1. orthorhombic ScBaLiS3 in Cmcm: r2SCAN electron effective mass along the a axis 0.35 mₑ, electron effective mass along the b axis 0.80 mₑ, electron mass parallel to the c-axis 1.0 mₑ
2. trigonal ScLi2K3F9 in P-3m1: r2SCAN E_form -3.21 eV atom⁻¹
3. rhombohedral TlMgP in R-3m: HSE06 theoretical band gap with SOC 0.00 eV
4. trigonal SnZn2K3F9 in P-3m1: r2SCAN energy above the hull (EAH) 78 meV/atom, E_coh 3.83 eV atom⁻¹, mass per unit volume 3.88 g cm⁻³, formation enthalpy with spin-orbit coupling -2.714 eV atom⁻¹
5. orthorhombic Zr3S in Cmcm: r2SCAN ε2^inter(0.5 eV) 67, ε2^inter(0.75 eV) 47, ε2^inter(1 eV) 36, ε2^inter(1.25 eV) 33, ε2^inter(1.5 eV) 33, ε2^inter(2 eV) 25
6. TmHg3 in P63/mmc: r2SCAN E_form -0.39 eV atom⁻¹
7. orthorhombic Y5ON4 in Immm: r2SCAN elastic tensor component C11 332 GPa, elastic tensor component C12 83.0 GPa, elastic tensor component C13 88.0 GPa, elastic tensor component C22 345 GPa, elastic tensor component C23 84.5 GPa, elastic tensor component C33 322 GPa
8. tetragonal InPd9Ti2 in P4/mmm: r2SCAN lightness in the CIE L*a*b* color space 85, a* (CIELAB colour) 1, b* value 2, C* (CIELAB color) 3
9. orthorhombic Ac2LiRbS4 in Cmcm: r2SCAN+rVV10 electron effective mass along the a axis 0.38 mₑ, electron effective mass along the b axis 0.76 mₑ, electron mass parallel to the c-axis 2.0 mₑ
10. hexagonal Al2CuMg3Gd3 in P-62m: r2SCAN Mg NQCC (absolute value) 0.511 MHz, highest-frequency Mg NQR line 0.138 MHz, copper electric field gradient (Vzz) -0.36 ×10²¹ V/m², η of the EFG at Cu 0.77, Cu NQCC (absolute value) 1.92 MHz, highest-frequency Cu NQR line 1.05 MHz
11. orthorhombic PbK2RbCl5 in Immm: r2SCAN+rVV10 nearest-neighbour Pb–Cl distance 2.72 Å, nearest-neighbour K–Cl distance 3.04 Å, nearest-neighbour Rb–Cl distance 3.77 Å
12. orthorhombic ZrMgY in Pmmn: r2SCAN ρλ product along the least favorable axis 39.9 ×10⁻¹⁶ Ω m²
13. orthorhombic PdAgO2 in Pmna: r2SCAN energy above the hull (EAH) 52 meV/atom, E_coh 3.55 eV atom⁻¹, mass per unit volume 7.59 g cm⁻³
14. hexagonal Al3PdSr2 in P6_3/mmc: r2SCAN electronic DOS at the Fermi energy 0.41 per eV per atom
15. Pb2NiPdO6 in R3: r2SCAN+U number of electrons in occupied 6s states per Pb atom 1.5, Pb 6s-band center vs. VBM (occupied states) -6.57 eV, number of electrons in occupied 6p states per Pb atom 0.9, Pb 6p-band center vs. VBM (occupied states) -4.23 eV, number of electrons in occupied 3d states per Ni atom 8.2, Ni 3d-band center vs. VBM (occupied states) -3.96 eV
16. Cs2RuO2F4 in C2/m: HSE06 theoretical min. direct gap 3.10 eV, theoretical band gap with SOC 3.10 eV